Relaxed structures from a DFT study of Al(C2H5)2Cl adsorbed on Al-terminated D023-ZrAl3(110)

They can include metastable forms and reference structures, such as a clean host or a free molecule. Learned potentials proposed many of the starting structures, and made any amorphous part.

A slab (Al67C4ClH10Zr18), relaxed in rev-vdW-DF2 with the first 48 atoms held:
100
Lattice="12.1265 0 0 -0.2084 12.1247 0 0 0 27.5" pbc="T T F"
Al 6.063 0 6
Al 0.993 1.01 6
Al 8.05 2.021 6
Al 2.979 3.031 6
Al 10.036 4.042 6
Al 4.966 5.052 6
Al -0.104 6.062 6
Al 6.952 7.073 6
Al 1.882 8.083 6
Al 8.938 9.094 6
Al 3.869 10.104 6
Al 10.925 11.114 6
Al 3.529 0.505 7.417
Zr 10.662 1.439 7.417
Zr 5.437 2.602 7.417
Al 0.444 3.537 7.417
Al 7.502 4.546 7.417
Zr 2.508 5.481 7.417
Zr 9.41 6.644 7.417
Al 4.416 7.579 7.417
Al 11.474 8.588 7.417
Zr 6.481 9.523 7.417
Zr 1.256 10.685 7.417
Al 8.389 11.62 7.417
Al 6.063 0 8.834
Al 0.993 1.01 8.834
Al 8.05 2.021 8.834
Al 2.979 3.031 8.834
Al 10.036 4.042 8.834
Al 4.966 5.052 8.834
Al -0.104 6.062 8.834
Al 6.952 7.073 8.834
Al 1.882 8.083 8.834
Al 8.938 9.094 8.834
Al 3.869 10.104 8.834
Al 10.925 11.114 8.834
Zr 3.451 0.581 10.25
Al 10.584 1.516 10.25
Al 5.515 2.525 10.25
Zr 0.522 3.46 10.25
Zr 7.423 4.623 10.25
Al 2.43 5.558 10.25
Al 9.488 6.567 10.25
Zr 4.495 7.502 10.25
Zr 11.396 8.665 10.25
Al 6.403 9.599 10.25
Al 1.334 10.608 10.25
Zr 8.467 11.543 10.25
Al 8.05 2.028 11.554
Al 12.019 6.063 11.553
Al 1.886 8.089 11.582
Al 3.87 10.102 11.585
Al 5.864 12.12 11.583
Al 1 1.028 11.714
Al 2.974 3.031 11.694
Al 10.03 4.037 11.687
Al 4.987 5.07 11.72
Al 6.945 7.053 11.721
Al 8.95 9.098 11.712
Al 10.912 11.096 11.715
Zr 5.443 2.589 13.046
Zr 2.507 5.501 13.036
Zr 9.431 6.636 13.037
Zr 6.469 9.517 13.047
Zr 10.627 1.431 13.057
Zr 1.257 10.693 13.059
Al 0.47 3.491 13.38
Al 7.499 4.571 13.404
Al 4.493 7.509 13.426
Al 11.422 8.639 13.371
Al 8.434 11.526 13.351
Al 3.439 0.587 13.471
Al 8.001 1.977 14.182
Al -0.083 6.097 14.186
Al 1.893 8.098 14.232
Al 3.863 10.104 14.237
Al 5.835 12.108 14.233
Al 2.976 3.07 14.478
Al 4.995 5.058 14.538
Al 6.971 7.032 14.541
Al 8.955 9.085 14.531
Al 10.938 11.055 14.509
Al 0.963 1.006 14.637
Al 10.059 4.066 14.577
Al 10.389 1.381 15.849
C 10.035 4.245 16.621
H 11.159 6.123 16.731
H 9.049 4.714 16.802
Cl 0.409 1.498 16.909
H 0.023 4.668 17.019
H 8.529 12.012 17.037
H 9.994 3.312 17.213
C 11.157 5.117 17.192
C 9.157 0.87 17.328
H 8.3 1.57 17.307
H 11.054 5.273 18.279
C 9.738 0.8 18.746
H 10.554 0.065 18.811
H 10.153 1.768 19.066
H 8.973 0.513 19.485

A slab (Al67C4ClH10Zr18), relaxed in rev-vdW-DF2 with the first 48 atoms held:
100
Lattice="12.1265 0 0 -0.2084 12.1247 0 0 0 27.5" pbc="T T F"
Al 6.063 0 6
Al 0.993 1.01 6
Al 8.05 2.021 6
Al 2.979 3.031 6
Al 10.036 4.042 6
Al 4.966 5.052 6
Al -0.104 6.062 6
Al 6.952 7.073 6
Al 1.882 8.083 6
Al 8.938 9.094 6
Al 3.869 10.104 6
Al 10.925 11.114 6
Al 3.529 0.505 7.417
Zr 10.662 1.439 7.417
Zr 5.437 2.602 7.417
Al 0.444 3.537 7.417
Al 7.502 4.546 7.417
Zr 2.508 5.481 7.417
Zr 9.41 6.644 7.417
Al 4.416 7.579 7.417
Al 11.474 8.588 7.417
Zr 6.481 9.523 7.417
Zr 1.256 10.685 7.417
Al 8.389 11.62 7.417
Al 6.063 0 8.834
Al 0.993 1.01 8.834
Al 8.05 2.021 8.834
Al 2.979 3.031 8.834
Al 10.036 4.042 8.834
Al 4.966 5.052 8.834
Al -0.104 6.062 8.834
Al 6.952 7.073 8.834
Al 1.882 8.083 8.834
Al 8.938 9.094 8.834
Al 3.869 10.104 8.834
Al 10.925 11.114 8.834
Zr 3.451 0.581 10.25
Al 10.584 1.516 10.25
Al 5.515 2.525 10.25
Zr 0.522 3.46 10.25
Zr 7.423 4.623 10.25
Al 2.43 5.558 10.25
Al 9.488 6.567 10.25
Zr 4.495 7.502 10.25
Zr 11.396 8.665 10.25
Al 6.403 9.599 10.25
Al 1.334 10.608 10.25
Zr 8.467 11.543 10.25
Al 6.065 0.001 11.587
Al 8.043 2.018 11.587
Al 10.038 4.041 11.588
Al -0.095 6.064 11.588
Al 1.87 8.077 11.563
Al 3.867 10.095 11.586
Al 0.987 1.005 11.681
Al 2.969 3.025 11.704
Al 6.966 7.083 11.669
Al 8.961 9.115 11.726
Al 10.904 11.096 11.722
Al 4.994 5.076 11.751
Zr 10.634 1.448 13.042
Zr 9.436 6.631 13.048
Zr 6.474 9.546 13.038
Zr 1.264 10.662 13.042
Zr 5.426 2.596 13.051
Zr 2.507 5.481 13.093
Al 0.521 3.438 13.349
Al 3.452 0.56 13.416
Al 7.422 4.62 13.374
Al 4.531 7.481 13.41
Al 11.424 8.639 13.427
Al 8.442 11.567 13.403
Al 6.053 0.015 14.238
Al 8.024 2.036 14.243
Al 10.034 4.03 14.242
Al 12.003 6.037 14.23
Al 1.915 8.122 14.194
Al 3.879 10.106 14.234
Al 7.012 7.122 14.443
Al 0.953 0.975 14.453
Al 8.956 9.118 14.544
Al 10.899 11.1 14.54
Al 3.008 2.986 14.595
Al 5.016 4.974 14.782
Al 2.349 5.486 15.868
C 5.468 5.171 16.765
Cl 2.328 3.285 16.862
H 6.369 4.538 16.868
H 6.643 7.029 16.875
H -0.11 6.943 17.186
H 4.91 7.268 17.152
C 5.74 6.567 17.33
H 2.345 7.615 17.299
H 4.697 4.664 17.37
C 2.038 6.571 17.498
C 0.57 6.537 17.957
H 0.236 5.511 18.176
H 2.699 6.202 18.301
H 5.937 6.55 18.416
H 0.41 7.136 18.868

A slab (Al67C4ClH10Zr18), relaxed in rev-vdW-DF2 with the first 48 atoms held:
100
Lattice="12.1265 0 0 -0.2084 12.1247 0 0 0 27.5" pbc="T T F"
Al 6.063 0 6
Al 0.993 1.01 6
Al 8.05 2.021 6
Al 2.979 3.031 6
Al 10.036 4.042 6
Al 4.966 5.052 6
Al -0.104 6.062 6
Al 6.952 7.073 6
Al 1.882 8.083 6
Al 8.938 9.094 6
Al 3.869 10.104 6
Al 10.925 11.114 6
Al 3.529 0.505 7.417
Zr 10.662 1.439 7.417
Zr 5.437 2.602 7.417
Al 0.444 3.537 7.417
Al 7.502 4.546 7.417
Zr 2.508 5.481 7.417
Zr 9.41 6.644 7.417
Al 4.416 7.579 7.417
Al 11.474 8.588 7.417
Zr 6.481 9.523 7.417
Zr 1.256 10.685 7.417
Al 8.389 11.62 7.417
Al 6.063 0 8.834
Al 0.993 1.01 8.834
Al 8.05 2.021 8.834
Al 2.979 3.031 8.834
Al 10.036 4.042 8.834
Al 4.966 5.052 8.834
Al -0.104 6.062 8.834
Al 6.952 7.073 8.834
Al 1.882 8.083 8.834
Al 8.938 9.094 8.834
Al 3.869 10.104 8.834
Al 10.925 11.114 8.834
Zr 3.451 0.581 10.25
Al 10.584 1.516 10.25
Al 5.515 2.525 10.25
Zr 0.522 3.46 10.25
Zr 7.423 4.623 10.25
Al 2.43 5.558 10.25
Al 9.488 6.567 10.25
Zr 4.495 7.502 10.25
Zr 11.396 8.665 10.25
Al 6.403 9.599 10.25
Al 1.334 10.608 10.25
Zr 8.467 11.543 10.25
Al 8.049 2.026 11.558
Al 12.02 6.061 11.555
Al 1.885 8.089 11.582
Al 3.867 10.102 11.586
Al 5.86 12.121 11.585
Al 1.001 1.029 11.713
Al 2.977 3.033 11.69
Al 10.035 4.035 11.661
Al 4.987 5.071 11.721
Al 6.945 7.052 11.72
Al 8.947 9.095 11.707
Al 10.912 11.102 11.704
Zr 5.443 2.591 13.047
Zr 2.507 5.503 13.035
Zr 9.432 6.627 13.046
Zr 6.463 9.519 13.041
Zr 10.63 1.437 13.064
Zr 1.25 10.695 13.061
Al 0.486 3.488 13.362
Al 7.489 4.574 13.431
Al 4.484 7.516 13.418
Al 11.412 8.652 13.393
Al 8.435 11.527 13.359
Al 3.437 0.589 13.465
Al 8.003 1.972 14.187
Al -0.079 6.107 14.18
Al 1.89 8.104 14.233
Al 3.861 10.109 14.239
Al 5.836 12.109 14.234
Al 2.979 3.073 14.474
Al 10.084 4.07 14.507
Al 4.989 5.064 14.538
Al 6.954 7.045 14.533
Al 8.941 9.077 14.507
Al 10.921 11.092 14.494
Al 0.956 0.999 14.64
Al 10.456 1.724 15.9
C 10.244 4.091 16.613
H 8.385 11.296 16.635
H 11.018 4.88 16.655
H 8.611 5.533 16.737
Cl 0.526 1.459 16.92
H 8.107 3.875 17.089
C 8.929 4.597 17.224
H 8.318 1.583 17.331
H 10.679 3.342 17.305
C 9.307 1.094 17.405
C 8.907 11.703 17.518
H 9.87 11.172 17.603
H 9.761 1.488 18.333
H 9.024 4.795 18.303
H 8.307 11.426 18.401

A slab (Al67C4ClH10Zr18), relaxed in rev-vdW-DF2 with the first 48 atoms held:
100
Lattice="12.1265 0 0 -0.2084 12.1247 0 0 0 27.5" pbc="T T F"
Al 6.063 0 6
Al 0.993 1.01 6
Al 8.05 2.021 6
Al 2.979 3.031 6
Al 10.036 4.042 6
Al 4.966 5.052 6
Al -0.104 6.062 6
Al 6.952 7.073 6
Al 1.882 8.083 6
Al 8.938 9.094 6
Al 3.869 10.104 6
Al 10.925 11.114 6
Al 3.529 0.505 7.417
Zr 10.662 1.439 7.417
Zr 5.437 2.602 7.417
Al 0.444 3.537 7.417
Al 7.502 4.546 7.417
Zr 2.508 5.481 7.417
Zr 9.41 6.644 7.417
Al 4.416 7.579 7.417
Al 11.474 8.588 7.417
Zr 6.481 9.523 7.417
Zr 1.256 10.685 7.417
Al 8.389 11.62 7.417
Al 6.063 0 8.834
Al 0.993 1.01 8.834
Al 8.05 2.021 8.834
Al 2.979 3.031 8.834
Al 10.036 4.042 8.834
Al 4.966 5.052 8.834
Al -0.104 6.062 8.834
Al 6.952 7.073 8.834
Al 1.882 8.083 8.834
Al 8.938 9.094 8.834
Al 3.869 10.104 8.834
Al 10.925 11.114 8.834
Zr 3.451 0.581 10.25
Al 10.584 1.516 10.25
Al 5.515 2.525 10.25
Zr 0.522 3.46 10.25
Zr 7.423 4.623 10.25
Al 2.43 5.558 10.25
Al 9.488 6.567 10.25
Zr 4.495 7.502 10.25
Zr 11.396 8.665 10.25
Al 6.403 9.599 10.25
Al 1.334 10.608 10.25
Zr 8.467 11.543 10.25
Al 6.065 0.001 11.586
Al 8.043 2.018 11.587
Al 10.038 4.042 11.588
Al -0.094 6.064 11.589
Al 1.871 8.076 11.564
Al 3.867 10.095 11.586
Al 0.987 1.005 11.68
Al 2.969 3.026 11.704
Al 6.966 7.083 11.669
Al 8.961 9.115 11.726
Al 10.904 11.096 11.721
Al 4.994 5.077 11.752
Zr 10.634 1.448 13.042
Zr 5.427 2.595 13.048
Zr 9.436 6.631 13.048
Zr 6.474 9.546 13.038
Zr 1.264 10.662 13.04
Zr 2.507 5.48 13.101
Al 3.453 0.557 13.411
Al 0.521 3.437 13.35
Al 7.421 4.62 13.373
Al 4.531 7.48 13.413
Al 11.425 8.64 13.425
Al 8.442 11.568 13.402
Al 6.053 0.015 14.238
Al 8.023 2.037 14.242
Al 10.033 4.029 14.242
Al 12.003 6.038 14.23
Al 1.917 8.122 14.194
Al 3.878 10.105 14.234
Al 7.013 7.123 14.442
Al 0.955 0.973 14.451
Al 8.957 9.119 14.542
Al 10.9 11.1 14.539
Al 3.012 2.98 14.59
Al 5.013 4.973 14.781
Al 2.316 5.454 15.886
C 5.49 5.15 16.758
Cl 2.347 3.259 16.864
H 6.378 4.497 16.852
H 6.704 6.981 16.866
H 4.98 7.256 17.164
C 5.797 6.536 17.328
H 2.55 7.551 17.271
H 4.712 4.656 17.365
H 0.943 6.874 17.446
C 2.016 6.602 17.479
H 6.008 6.509 18.411
C 2.377 6.078 18.873
H 3.446 5.835 18.956
H 1.819 5.161 19.113
H 2.147 6.818 19.656

A slab (Al67C4ClH10Zr18), relaxed in rev-vdW-DF2 with the first 48 atoms held:
100
Lattice="12.1265 0 0 -0.2084 12.1247 0 0 0 27.5" pbc="T T F"
Al 6.063 0 6
Al 0.993 1.01 6
Al 8.05 2.021 6
Al 2.979 3.031 6
Al 10.036 4.042 6
Al 4.966 5.052 6
Al -0.104 6.062 6
Al 6.952 7.073 6
Al 1.882 8.083 6
Al 8.938 9.094 6
Al 3.869 10.104 6
Al 10.925 11.114 6
Al 3.529 0.505 7.417
Zr 10.662 1.439 7.417
Zr 5.437 2.602 7.417
Al 0.444 3.537 7.417
Al 7.502 4.546 7.417
Zr 2.508 5.481 7.417
Zr 9.41 6.644 7.417
Al 4.416 7.579 7.417
Al 11.474 8.588 7.417
Zr 6.481 9.523 7.417
Zr 1.256 10.685 7.417
Al 8.389 11.62 7.417
Al 6.063 0 8.834
Al 0.993 1.01 8.834
Al 8.05 2.021 8.834
Al 2.979 3.031 8.834
Al 10.036 4.042 8.834
Al 4.966 5.052 8.834
Al -0.104 6.062 8.834
Al 6.952 7.073 8.834
Al 1.882 8.083 8.834
Al 8.938 9.094 8.834
Al 3.869 10.104 8.834
Al 10.925 11.114 8.834
Zr 3.451 0.581 10.25
Al 10.584 1.516 10.25
Al 5.515 2.525 10.25
Zr 0.522 3.46 10.25
Zr 7.423 4.623 10.25
Al 2.43 5.558 10.25
Al 9.488 6.567 10.25
Zr 4.495 7.502 10.25
Zr 11.396 8.665 10.25
Al 6.403 9.599 10.25
Al 1.334 10.608 10.25
Zr 8.467 11.543 10.25
Al 6.067 0.005 11.582
Al 8.049 2.018 11.585
Al 10.041 4.038 11.586
Al -0.105 6.068 11.558
Al 3.866 10.102 11.557
Al 1.002 1.011 11.706
Al 2.969 3.02 11.702
Al 4.975 5.071 11.713
Al 6.952 7.075 11.687
Al 1.88 8.075 11.657
Al 8.961 9.112 11.721
Al 10.917 11.093 11.721
Zr 10.645 1.435 13.042
Zr 9.418 6.632 13.047
Zr 6.481 9.545 13.035
Zr 1.279 10.667 13.046
Zr 5.433 2.61 13.061
Zr 2.478 5.479 13.065
Al 3.468 0.567 13.395
Al 0.493 3.442 13.367
Al 4.46 7.529 13.361
Al 11.461 8.614 13.429
Al 8.458 11.556 13.418
Al 7.411 4.631 13.461
Al 6.072 0.02 14.232
Al 8.043 2.026 14.239
Al 10.019 4.025 14.235
Al 11.979 6.01 14.186
Al 3.895 10.146 14.182
Al 0.995 0.99 14.503
Al 2.979 3.01 14.489
Al 6.956 7.116 14.468
Al 1.927 8.112 14.497
Al 8.964 9.105 14.54
Al 10.928 11.084 14.535
Al 4.931 5.039 14.636
Al 2.334 5.806 15.908
C 2.047 8.105 16.62
H 2.707 8.993 16.637
H 0.237 9.318 16.728
H 1.003 2.986 16.811
Cl 4.551 5.551 16.908
H -0.036 7.619 17.132
C 0.683 8.447 17.235
H 0.2 5.31 17.293
H 2.599 7.436 17.312
C 1.27 5.07 17.427
C 1.425 3.561 17.652
H 2.482 3.265 17.757
H 1.589 5.619 18.333
H 0.762 8.686 18.307
H 0.903 3.221 18.563
